Simulation summary

- amorphous SiOCN with 11 at.% H (Si₄₀O₄₀N₁₈C₁₀H₁₄ model), one CO2 molecule, at one cell's bottleneck, in a ring of 8 Si, 1 C, 2 N and 5 O atoms, centred 2.17 Å from the nearest atom of the undisturbed glass, closest contact C to H 2.35 Å, at the transition state: r2SCAN+rVV10 (remark: the glass is a bond-switching model; for the intact gas, which may also react with the glass) highest harmonic vibrational wavenumber of the guest in the rigid glass 2400 cm^-1, 2nd highest harmonic frequency from the guest-only partial Hessian 1340 cm^-1, 3rd highest harmonic frequency of the guest (host atoms fixed) 630 cm^-1, 4th highest harmonic eigenfrequency of the guest with the glass immobilised 610 cm^-1, 5th highest harmonic eigenfrequency of the guest with the glass immobilised 200 cm^-1, 6th highest harmonic eigenfrequency of the guest with the glass immobilised 180 cm^-1
- SiO₂ with an amorphous structure, one CO2 molecule, at the saddle point of the hop through one cell's limiting aperture, a ring window of 9 Si and 9 O atoms, centered 2.19 Å from the closest atom of the undeformed glass, nearest contact C–O 2.53 Å: r2SCAN+rVV10 (remark: a learned potential made the glass) highest harmonic vibrational wavenumber of the guest in the rigid glass 2420 cm^-1, 2nd highest harmonic frequency from the guest-only partial Hessian 1360 cm^-1, 3rd highest harmonic frequency of the guest (host atoms fixed) 630 cm^-1, 4th highest harmonic eigenfrequency of the guest with the glass immobilised 620 cm^-1, 5th highest harmonic eigenfrequency of the guest with the glass immobilised 260 cm^-1, 6th highest harmonic eigenfrequency of the guest with the glass immobilised 210 cm^-1
- borophosphosilicate glass with three B and two P to 14 Si (modelled as Si28B6P4O75), one CH4 molecule, at one cell's lowest site, centred 2.88 Å from the nearest atom of the undisturbed glass, closest contact H to O 2.61 Å, at rest: r2SCAN+rVV10 (remark: the glass is a bond-switching model) 7th highest harmonic eigenfrequency of the guest with the glass immobilised 1320 cm^-1, 8th highest harmonic eigenfrequency of the guest with the glass immobilised 1310 cm^-1, 9th highest harmonic eigenfrequency of the guest with the glass immobilised 1300 cm^-1, 10th highest harmonic eigenfrequency of the guest with the glass immobilised 270 cm^-1, 11th highest harmonic eigenfrequency of the guest with the glass immobilised 240 cm^-1, 12th highest harmonic eigenfrequency of the guest with the glass immobilised 160 cm^-1
- P-doped silica glass (PSG, atomic P/Si = 1/8, Si₃₂P₄O₇₄ supercell), one Xe atom, at rest in the lowest-energy site of one cell, centered 3.23 Å from the nearest atom of the pristine glass, shortest contact Xe–O 3.30 Å: r2SCAN+rVV10 (remark: the glass is a bond-switching model) highest harmonic vibrational wavenumber of the guest in the rigid glass 70 cm^-1, 2nd highest harmonic frequency from the guest-only partial Hessian 60 cm^-1, 3rd highest harmonic frequency of the guest (host atoms fixed) 20 cm^-1
- amorphous SiBCN with 8% H (modelled as Si28B24N54C8H10), one CO2 molecule, at one cell's bottleneck, centred 2.43 Å from the nearest atom of the undisturbed glass, closest contact O to H 1.92 Å, at the transition state: r2SCAN+rVV10 (remark: the glass is a bond-switching model; for the intact gas, which may also react with the glass; the gas reacts beyond the saddle) 7th highest harmonic eigenfrequency of the guest with the glass immobilised 180 cm^-1, 8th highest harmonic eigenfrequency of the guest with the glass immobilised 120 cm^-1
- organosilica glass (SiCOH) with equimolar CH3 and Si (model composition Si₂₂C₂₂O₃₃H₆₆), one Ar atom, at rest in the lowest-energy site of one cell, centered 2.87 Å from the nearest atom of the pristine glass, shortest contact Ar–H 2.94 Å: r2SCAN+rVV10 (remark: the glass is a bond-switching model) highest harmonic vibrational wavenumber of the guest in the rigid glass 60 cm^-1, 2nd highest harmonic frequency from the guest-only partial Hessian 40 cm^-1, 3rd highest harmonic frequency of the guest (host atoms fixed) 40 cm^-1
- AlN with an amorphous structure, one H2 molecule, migration bottleneck of one amorphous cell, 3 Al and 3 N in the ring, nearest atom of the unperturbed glass 1.78 Å from the centre, shortest contact H···Al = 1.76 Å, at the saddle point: r2SCAN+rVV10 (remark: a learned potential made the glass; for the intact gas, which may also react with the glass) highest harmonic vibrational wavenumber of the guest in the rigid glass 4000 cm^-1, 2nd highest harmonic frequency from the guest-only partial Hessian 1580 cm^-1, 3rd highest harmonic frequency of the guest (host atoms fixed) 1280 cm^-1, 4th highest harmonic eigenfrequency of the guest with the glass immobilised 740 cm^-1, 5th highest harmonic eigenfrequency of the guest with the glass immobilised 600 cm^-1
- hydrogenated amorphous silicon (a-Si:H) containing 10% hydrogen (H₁₂Si₁₀₈ supercell), one NH3 molecule, at one cell's bottleneck, in a ring of 12 Si atoms, centred 2.25 Å from the nearest atom of the undisturbed glass, closest contact H to H 1.79 Å, at the transition state: r2SCAN+rVV10 (remark: a learned potential made the glass; bonds of the glass change; for the intact gas, which may also react with the glass; another electronic state may be lower; a lower path may be missing) highest harmonic vibrational wavenumber of the guest in the rigid glass 3450 cm^-1, 2nd highest harmonic frequency from the guest-only partial Hessian 3430 cm^-1, 3rd highest harmonic frequency of the guest (host atoms fixed) 3290 cm^-1, 4th highest harmonic eigenfrequency of the guest with the glass immobilised 1560 cm^-1, 5th highest harmonic eigenfrequency of the guest with the glass immobilised 1530 cm^-1, 6th highest harmonic eigenfrequency of the guest with the glass immobilised 1040 cm^-1